We ran r2SCAN+rVV10 with HSE06 band edges on a RhF₃ (11-20)/monoclinic ZrO₂ (110) stack and found that its valence-band offset (RhF₃ minus ZrO₂) is 0.248 eV and its conduction-band offset (RhF₃ minus ZrO₂) is -1.75 eV.
When a KLuS₂ (10-14)/CuAlSe₂ (110) stack is calculated with r2SCAN+rVV10 with HSE06 band edges, the valence-band offset (KLuS₂ minus CuAlSe₂) is -0.590 eV and the conduction-band offset (KLuS₂ minus CuAlSe₂) is 0.383 eV.
We ran r2SCAN+rVV10 with HSE06 band edges on Fm-3m BaTe(100) on R-3m BaSiF6(10-10) and found that its valence-band offset (BaTe minus BaSiF₆) is 5.85 eV and its conduction-band offset (BaTe minus BaSiF₆) is -2.42 eV.
We ran r2SCAN+rVV10 with HSE06 band edges on a RbTmS₂ (10-14)/KZnF₃ (110) stack (remark: 4f levels left out) and found that its valence-band offset (RbTmS₂ minus KZnF₃) is 4.25 eV and its conduction-band offset (RbTmS₂ minus KZnF₃) is 1.05 eV.
When a cubic GeTe (100)/MgO (100) stack is calculated with r2SCAN+rVV10 with HSE06 band edges, the valence-band offset (GeTe minus MgO) is 1.88 eV and the conduction-band offset (GeTe minus MgO) is -4.53 eV.
We ran r2SCAN+rVV10 with HSE06 band edges on a rhombohedral Ga₂O₃ (01-12)/Si₂N₂O (100) stack, lattice match 3 and found that its valence-band offset (Ga₂O₃ minus Si₂N₂O) is -2.77 eV and its conduction-band offset (Ga₂O₃ minus Si₂N₂O) is -4.79 eV.
We ran r2SCAN+rVV10 with HSE06 band edges on a hexagonal MoS₂ (0001)/BaSiO₃ (001) stack and found that its valence-band offset (MoS₂ minus BaSiO₃) is 1.22 eV and its conduction-band offset (MoS₂ minus BaSiO₃) is -3.79 eV.
We ran r2SCAN+rVV10 with HSE06 band edges on a HgCdTe₂ (001) [zincblende (100)]/Y₂SiO₅ (10-1) stack and found that its valence-band offset (HgCdTe₂ minus Y₂SiO₅) is 2.54 eV and its conduction-band offset (HgCdTe₂ minus Y₂SiO₅) is -3.59 eV.
When a KPrS₂ (10-14)/SnO₂ (101) stack is calculated with r2SCAN+rVV10 with HSE06 band edges (remark: 4f levels left out), the valence-band offset (KPrS₂ minus SnO₂) is 1.62 eV and the conduction-band offset (KPrS₂ minus SnO₂) is 1.84 eV.
When Pbam PbZrO3(011) on Pnma GeS(100) is calculated with r2SCAN+rVV10 with HSE06 band edges, the valence-band offset (PbZrO₃ minus GeS) is -1.90 eV and the conduction-band offset (PbZrO₃ minus GeS) is -0.0527 eV.
When Fddd InOF(101) on F-43m ZrCoBi(110) is calculated with r2SCAN+rVV10 with HSE06 band edges, the valence-band offset (InOF minus ZrCoBi) is -2.83 eV and the conduction-band offset (InOF minus ZrCoBi) is -0.981 eV.
We ran r2SCAN+rVV10 with HSE06 band edges on a SrTiO₃ (100)/SrMoO₄ (001) stack and found that its valence-band offset (SrTiO₃ minus SrMoO₄) is 2.01 eV and its conduction-band offset (SrTiO₃ minus SrMoO₄) is 0.165 eV.
When Fm-3m LiBr(110) on Cmc21 Rb2S3(100), fit 3 is calculated with r2SCAN+rVV10 with HSE06 band edges, the valence-band offset (LiBr minus Rb₂S₃) is -1.68 eV and the conduction-band offset (LiBr minus Rb₂S₃) is 2.06 eV.
When a NaCl (100)/InGaP₂ (001) [zincblende (100)] stack is calculated with r2SCAN+rVV10 with HSE06 band edges, the valence-band offset (NaCl minus InGaP₂) is -3.85 eV and the conduction-band offset (NaCl minus InGaP₂) is 1.05 eV.
We ran r2SCAN+rVV10 with HSE06 band edges on a NaCl (100)/BaO (100) stack and found that its valence-band offset (NaCl minus BaO) is -2.11 eV and its conduction-band offset (NaCl minus BaO) is 1.35 eV.
When a Ca₃BiN (100)/monoclinic HfZrO₄ (001) [ferroelectric hafnia (100)] stack is calculated with r2SCAN+rVV10 with HSE06 band edges, the valence-band offset (Ca₃BiN minus HfZrO₄) is 5.10 eV and the conduction-band offset (Ca₃BiN minus HfZrO₄) is 0.0920 eV.
When F-43m CdTe(110) on P63/mmc InGaO3(10-12) is calculated with r2SCAN+rVV10 with HSE06 band edges, the valence-band offset (CdTe minus InGaO₃) is 3.00 eV and the conduction-band offset (CdTe minus InGaO₃) is 0.990 eV.
When a PrSF (001)/Ta₃N₅ (001) stack is calculated with r2SCAN+rVV10 with HSE06 band edges (remark: 4f levels left out), the valence-band offset (PrSF minus Ta₃N₅) is -1.14 eV and the conduction-band offset (PrSF minus Ta₃N₅) is -1.30 eV.
When a cubic GaN (110)/Ga₂Te₅ (101) stack is calculated with r2SCAN+rVV10 with HSE06 band edges, the valence-band offset (GaN minus Ga₂Te₅) is -1.05 eV and the conduction-band offset (GaN minus Ga₂Te₅) is 0.459 eV.
When a MgO (100)/BaSnF₆ (11-20) stack is calculated with r2SCAN+rVV10 with HSE06 band edges, the valence-band offset (MgO minus BaSnF₆) is 4.97 eV and the conduction-band offset (MgO minus BaSnF₆) is 3.91 eV.
When P63/mmc MgMoN2(0001) on Fm-3m Li2O(111) is calculated with r2SCAN+rVV10 with HSE06 band edges, the valence-band offset (MgMoN₂ minus Li₂O) is 4.84 eV and the conduction-band offset (MgMoN₂ minus Li₂O) is -0.548 eV.
We ran r2SCAN+rVV10 with HSE06 band edges on an AgBr (100)/Ta₃N₅ (001) stack and found that its valence-band offset (AgBr minus Ta₃N₅) is 0.663 eV and its conduction-band offset (AgBr minus Ta₃N₅) is 0.372 eV.
When a Ba₃V₂O₈ (01-15)/cubic CuI (110) stack is calculated with r2SCAN+rVV10 with HSE06 band edges, the valence-band offset (Ba₃V₂O₈ minus CuI) is -2.80 eV and the conduction-band offset (Ba₃V₂O₈ minus CuI) is -0.0182 eV.
We ran r2SCAN+rVV10 with HSE06 band edges on a monoclinic Ga₂O₃ (100)/rhombohedral CuAlO₂ (01-12) stack and found that its valence-band offset (Ga₂O₃ minus CuAlO₂) is -3.04 eV and its conduction-band offset (Ga₂O₃ minus CuAlO₂) is -2.36 eV.
When a Sr₃Ti₂O₇ (001)/CaP (10-10) stack is calculated with r2SCAN+rVV10 with HSE06 band edges, the valence-band offset (Sr₃Ti₂O₇ minus CaP) is -2.96 eV and the conduction-band offset (Sr₃Ti₂O₇ minus CaP) is -0.530 eV.
When a La₄Ti₃O₁₂ (0001)/Te₄O₉ (0001) stack is calculated with r2SCAN+rVV10 with HSE06 band edges, the valence-band offset (La₄Ti₃O₁₂ minus Te₄O₉) is 0.796 eV and the conduction-band offset (La₄Ti₃O₁₂ minus Te₄O₉) is 1.67 eV.
When a Na₂Te (110)/CuGaS₂ (110) stack is calculated with r2SCAN+rVV10 with HSE06 band edges, the valence-band offset (Na₂Te minus CuGaS₂) is -0.721 eV and the conduction-band offset (Na₂Te minus CuGaS₂) is -0.185 eV.
When an OsSi (100)/Si (111) stack, lattice match 2 is calculated with r2SCAN+rVV10 with HSE06 band edges, the valence-band offset (OsSi minus Si) is 0.495 eV and the conduction-band offset (OsSi minus Si) is 0.173 eV.
When an InGaAs₂ (100) [zincblende (110)]/MgRh₂O₄ (110) stack is calculated with r2SCAN+rVV10 with HSE06 band edges, the valence-band offset (InGaAs₂ minus MgRh₂O₄) is 1.36 eV and the conduction-band offset (InGaAs₂ minus MgRh₂O₄) is -1.20 eV.
We ran r2SCAN+rVV10 with HSE06 band edges on a hexagonal BN (0001)/CaMg₂Sb₂ (10-11) stack and found that its valence-band offset (BN minus CaMg₂Sb₂) is -3.65 eV and its conduction-band offset (BN minus CaMg₂Sb₂) is 0.691 eV.
When a BaSe (100)/AlGaN₂ (100) [wurtzite (11-20)] stack, lattice match 2 is calculated with r2SCAN+rVV10 with HSE06 band edges, the valence-band offset (BaSe minus AlGaN₂) is 0.758 eV and the conduction-band offset (BaSe minus AlGaN₂) is -0.964 eV.
When Fd-3m CoCr2O4(110) on F-43m InP(110) is calculated with r2SCAN+rVV10 with HSE06 band edges, the valence-band offset (CoCr₂O₄ minus InP) is -0.916 eV and the conduction-band offset (CoCr₂O₄ minus InP) is 1.56 eV.